DFT results

r2SCAN+rVV10 predicts that P-6m2 MoP(10-11) on Fm-3m SrS(100) has a shortest interatomic distance across the interface of 2.63 angstrom and an interface dipole of 2.05 eV.
r2SCAN+rVV10 predicts that tetragonal CoSn₂(100)/rhombohedral Ba₂BiSbO₆(0001), coincidence cell 3 has a shortest interatomic distance across the interface of 2.11 angstrom and an interface dipole of 2.23 eV.
r2SCAN+rVV10 predicts that cubic CoSi(110)/tetragonal ZrO₂(100) has a shortest interatomic distance across the interface of 1.68 angstrom and an interface dipole of 2.49 eV.
r2SCAN+rVV10 gives rhombohedral Ba₂BiSbO₆(11-20)/SiO₂(100) (I-42d) a shortest interatomic distance across the interface of 1.58 angstrom.
r2SCAN+rVV10 predicts that tetragonal Ta₂B(001)/cubic AlAs(100) has a shortest interatomic distance across the interface of 2.35 angstrom and an interface dipole of -0.498 eV.
r2SCAN+rVV10 predicts that tetragonal NbPd₃(001)/cubic SrTiO₃(100) has a shortest interatomic distance across the interface of 2.05 angstrom and an interface dipole of 0.801 eV.
r2SCAN+rVV10 predicts that half-Heusler LiZnN(110)/α-AlAsO₄(01-12) has a shortest interatomic distance across the interface of 1.73 angstrom.
r2SCAN+rVV10 gives cubic MgAg(110)/ε-GaSe(0001) a shortest interatomic distance across the interface of 2.84 angstrom and an interface dipole of 0.309 eV.
r2SCAN+rVV10 predicts that hexagonal MoS₂(0001)/cubic C(110), coincidence cell 3 has a shortest interatomic distance across the interface of 3.25 angstrom.
r2SCAN+rVV10 gives Fm-3m Cu(100) on P42/nmc ZrO2(001) a shortest interatomic distance across the interface of 2.10 angstrom and an interface dipole of 0.325 eV.
r2SCAN+rVV10 predicts that fcc Cu(111)/cubic CaF₂(111) has a shortest interatomic distance across the interface of 2.47 angstrom and an interface dipole of 0.899 eV.
r2SCAN+rVV10 gives tetragonal TiAlN₂(001) [rock salt (100)]/rock-salt LiF(100) a shortest interatomic distance across the interface of 2.07 angstrom and an interface dipole of 1.49 eV.
r2SCAN+rVV10 gives hexagonal Pm(0001)/hexagonal AlN(10-10) a shortest interatomic distance across the interface of 2.51 angstrom and an interface dipole of -0.215 eV.
r2SCAN+rVV10 predicts that hexagonal PtSb(10-10)/NaCl-type LiH(100) has a shortest interatomic distance across the interface of 2.99 angstrom and an interface dipole of 0.392 eV.
r2SCAN+rVV10 gives rhombohedral Sb(0001)/tetragonal GeO₂(100) a shortest interatomic distance across the interface of 2.98 angstrom and an interface dipole of -1.48 eV.
r2SCAN+rVV10 gives hexagonal MnSb(10-10)/cubic BaZrO₃(110) a shortest interatomic distance across the interface of 2.19 angstrom and an interface dipole of 1.54 eV.